| Crystal | Space group | Case | Functional | Remark | Result |
|---|---|---|---|---|---|
| FeAs4 | C2/m | S substituting for As (next to 3 As and 1 Fe), 1 in 24 | HSE06 | doubtful: the reference from which the result counts may be unsound | substitution energy E_sub 1.04 eV |
| Al₃V₂ | C2/m | - | HSE06 | - | K0 141 GPa |
| (110)-oriented Ag₃IrY₄ surface | P4/mmm | 9.9 Å thin film | r2SCAN+rVV10 | - | surface formation energy 1.23 J m-2 |
| MgSnGe2O6 | R3 | sheet, 1 layer | HISS | doubtful | ionisation energy 6.94 eV |
| Y2Pd2Cu3 | C2/m | (100) surface, 4.4 Å film | LDA | doubtful: it includes the strain energy of another functional's geometry | surface formation energy 1.62 J m-2 |
| (100)-oriented MgCa₂O₃ surface | Immm | 9.7 Å thin film | HSE03 | - | ionisation energy 4.48 eV |
| RbCs₃S₂ | P-4m2 | - | LDA | - | calculated maximum bandgap in the neighbourhood of the Fermi energy 1.622 eV; calculated energy gap between occupied and unoccupied states 1.622 eV |
| GdZnAsO | P4/nmm | (100) surface, 3.9 Å film | HSE06 | - | maximum spin magnetic moment on a single atom 6.854 μB |
| (110)-oriented Au₅SrBa₄ surface | P4/mmm | 8.3 Å thin film | r2SCAN | - | surface formation energy 0.52 J m-2 |
| BaSrAu4Al2Sn2 | Imma | - | SOGGA11 | doubtful | electronic DOS in a window of about ±0.4 eV centered on the Fermi energy 0.437 states/eV per atom |
| CuAg₃Pd₄ | C2/m | Au_Ag center (next to 4 Ag and 8 Pd), 1-in-12 replacement | r2SCAN+SOC | - | electronic DOS in a window of about ±0.4 eV centered on the Fermi energy 0.529 states/eV per atom |
| NbNaCs₂OF₅ | I4mm | vanadium dopant on a niobium site, 1-in-4 replacement | HSE06 | - | electronic DOS in a window of about ±0.4 eV centered on the Fermi energy 0.000 states/eV per atom; maximum spin magnetic moment on a single atom 0.809 μB |
| Bi₂I₅Br | P1 | - | HSE06+D3(BJ) | - | conduction-band effective mass 0.49 mₑ |
| (11-20)-oriented IrSr₆Ba₈ surface | R-3 | 11.4 Å thin film | PBEsol | - | surface formation energy 0.39 J m-2 |
| IrCo4Ag3 | P3m1 | - | PBEsol | - | transverse elastic wave velocity in the polycrystal 2.347 km/s; Debye temperature (elastic) 331.1 K |
| Pt₂RhSc | P4/mmm | Pt_Sc[0] center, 32 atoms/cell | r2SCAN | - | electronic DOS in a window of about ±0.4 eV centered on the Fermi energy 0.807 states/eV per atom |
| Zn₅Cd₂MgO₈ | Pm | - | mBJ | - | conduction-band effective mass 0.34 mₑ |
| CoCrVNb | I4/mmm | - | r2SCAN+rVV10 | doubtful | net magnetization 0.29 μB per atom |
| (10-10)-oriented Cu₅Au surface | P-62m | 11.7 Å thin film | r2SCAN | - | surface formation energy 1.60 J m-2 |
| Al₁₂Mo | Im-3 | - | AM05 | - | electronic DOS in a window of about ±0.4 eV centered on the Fermi energy 0.343 states/eV per atom |
| In₂NbTa₂Se₆ | R32 | - | HSE06 | doubtful: it includes the strain energy of another functional's geometry | ΔEf -0.84 eV/atom |
| CoNi3Ge2Si2 | Amm2 | - | AM05 | - | electronic DOS in a window of about ±0.4 eV centered on the Fermi energy 0.276 states/eV per atom |
| Pd₃Ir | I4/mmm | - | HSE06 | - | electronic DOS in a window of about ±0.2 eV centered on the Fermi energy 0.910 states/eV per atom; average electron speed at the Fermi level 3.833 10⁵ m/s |
| In₃ScY₂Se₆ | C2/m | Cd_In center (site 2 of 2), 1-in-12 replacement | MS1 | doubtful: it includes the strain energy of another functional's geometry | substitution energy E_sub 0.75 eV |